Computed values

orthorhombic Ac<sub>4</sub>Be<sub>3</sub>O<sub>9</sub> (space group Aem2)
functional: DFT-r2SCAN
net magnetic moment μ: 0.00 μ_B/atom

orthorhombic Cu<sub>17</sub>Mg<sub>7</sub>O<sub>24</sub> (space group Pmm2)
functional: r2SCAN+U
net magnetic moment μ: 0.02 μ_B/atom

rhombohedral Eu<sub>2</sub>Mn<sub>5</sub>Al<sub>12</sub> (space group R-3m)
functional: DFT-r2SCAN
remark: the magnetic order is undecided
net magnetic moment μ: 1.15 μ_B/atom

KCu2NbSe4 (space group Ama2)
functional: r2SCAN+rVV10
net magnetic moment μ: 0.00 μ_B/atom

orthorhombic Hf<sub>2</sub>ZrGe<sub>3</sub>Sb<sub>2</sub>Te (space group Pnma)
functional: r2SCAN+rVV10
net magnetic moment μ: 0.00 μ_B/atom

triclinic LiPbCu<sub>15</sub>Zn<sub>7</sub>Sn<sub>8</sub>S<sub>32</sub> (space group P1)
functional: r2SCANh
net magnetic moment μ: 0.00 μ_B/atom

La2TmRu2 (space group I4/mmm)
functional: DFT-r2SCAN
remark: 4f moments left out
net magnetic moment μ: 0.00 μ_B/atom

orthorhombic antiperovskite Ba<sub>3</sub>SiO
functional: DFT-HSE06
net magnetic moment μ: 0.00 μ_B/atom

hexagonal Pb<sub>2</sub>Sc<sub>5</sub>Hf<sub>2</sub>N<sub>6</sub> (space group P6<sub>3</sub>/mmc)
functional: r2SCAN+rVV10
net magnetic moment μ: 0.00 μ_B/atom

TiReB3 (space group Cmcm)
functional: DFT-PBEsol
net magnetic moment μ: 0.00 μ_B/atom

hexagonal YPtPb (space group P-62m)
functional: DFT-PBEsol
net magnetic moment μ: 0.00 μ_B/atom

cubic YRh<sub>2</sub>In (space group Fm-3m)
functional: DFT-r2SCAN
net magnetic moment μ: 0.00 μ_B/atom

orthorhombic PbSn<sub>3</sub>O<sub>8</sub> (space group Immm)
functional: DFT-r2SCAN
net magnetic moment μ: 0.00 μ_B/atom

TiCuGe (space group P-62m)
functional: DFT-r2SCAN
net magnetic moment μ: 0.00 μ_B/atom

trigonal CaZnSe<sub>2</sub> (space group P3m1)
functional: r2SCAN+rVV10
net magnetic moment μ: 0.00 μ_B/atom

monoclinic copper indium disulfide (space group Cm)
functional: DFT-HSE06
net magnetic moment μ: 0.00 μ_B/atom